Calculated properties

Formula, Case, Theory, Remark, Result
c-[C(C(CH2)(CH3))CHCHC(CH3)CHCH]* → c-[C(C(CH)(CH3))CHCHC(CH3)CHCH]* + H* on Ru(0001), -, RPBE//rev-vdW-DF2, not checked against measurements, reaction energy at infinite separation of the adsorbed species -0.19 eV
"TiN(111), with a full layer of O in the places of the next N, and H on one O in three", "reaction O-H* + Hf(NMe2)4 → O-Hf(NMe2)3* + HNMe2 (first ligand exchange), 0.93 nm² simulation cell", r2SCAN+rVV10, not checked against measurements; other bonds change too, "E_rxn (separated products vs. separated reactants) -3.21 eV; reaction energy from separated reactants to adsorbed products, before desorption -3.06 eV"
RuF5* + H* -> RuF4* + HF* step on the Al-terminated RuAl(100) slab, -, optB88-vdW//rev-vdW-DF2, this method puts whole depositions too far uphill, reaction energy at infinite separation of the adsorbed species 0.21 eV
BH3* + Br* → BH2* + HBr* on Mo(110) predosed to 6.2 Br per nm², periodic surface cell of 1.12 square nanometres, RPBE//rev-vdW-DF2, not checked against measurements, reaction energy at infinite separation of the adsorbed species 1.80 eV
dissociation step *Ir(CH2CHCH2)(CH2CCH2) → *Ir(CH2CHCH2) + *CH2CCH2 on the (111) facet of Ir, -, RPBE//rev-vdW-DF2, this method puts whole depositions too far uphill, reaction energy at infinite separation of the adsorbed species -0.15 eV
a-Si3N4 with 4.3 NH2/nm² and 4.3 NH/nm², "reaction [C8H17O3P]H* + RuO4 → [C8H17O3P]ORuO2(OH)* at a full inhibitor layer of octylphosphonic acid (bound by OctPO3H2 + NH2* → PC8H18O3* + NH3; 4.3 per nm²), less one molecule per cell,, 1.16 nm² periodic slab model", rev-vdW-DF2//r2SCAN+rVV10, not checked against measurements; its edge-sharing tetrahedra may be unusually reactive; one patch of a glass that a learned potential made; the reference layer relaxed to a lower form; the slab has a lower form, energy of the adsorbed products relative to the separated reactants -0.91 eV
hydroxylated monoclinic HfO2(-111) with 2.3×10¹⁴ cm⁻² terminal and 2.3×10¹⁴ cm⁻² bridging OH groups, "reaction O-H* + SiMe2(NMe2)2 → O-SiMe2(NMe2)* + HNMe2 (first ligand exchange), 1.31 nm² simulation cell", ωB97M-V//r2SCAN+rVV10, not checked against measurements; other bonds change too, "E_rxn (separated products vs. separated reactants) -1.25 eV; reaction energy from separated reactants to adsorbed products, before desorption -1.69 eV; desorption energy of the gas-phase product 0.44 eV"
the reaction N2O* → N2* + O* on Co(0001), -, optB88-vdW//rev-vdW-DF2, not checked against measurements, reaction energy at infinite separation of the adsorbed species -2.91 eV
reaction Al(N(CH3)3)* → Al* + N(CH3)3* on Rh(111) precovered with 11.9 AlF per nm², periodic surface cell of 1.01 square nanometres, optB88-vdW//rev-vdW-DF2, "this method puts whole depositions too far uphill; the layer rearranges into a higher form than its reference, and a lower one may exist; the search may have missed a lower arrangement of the layer", reaction energy at infinite separation of the adsorbed species 0.06 eV
elementary step Al(CH3)3* + CuI* → Al(CH3)3I* + Cu* on Al-terminated θ-CuAl2(001), -, rev-vdW-DF2, this method puts whole depositions too far uphill; the surface itself rearranges, reaction energy at infinite separation of the adsorbed species 0.44 eV
the reaction HCl* → Cl* + H* on Co/Si-terminated CoSi2(110), -, optB88-vdW//rev-vdW-DF2, not checked against measurements, reaction energy at infinite separation of the adsorbed species -1.06 eV
(0001) surface of rhenium carrying 1.0 Br per nm² on the terrace, "etch step *Re + *Br → ReBr(g) (the Re is an adatom, and takes Br from the terrace), in-plane supercell area: 1.05 nm2", RPBE//r2SCAN+rVV10, not checked against measurements, "reaction energy to the adsorbed products, before desorption 0.19 eV; ΔE_r to the lowest-energy adsorbed product found -0.45 eV"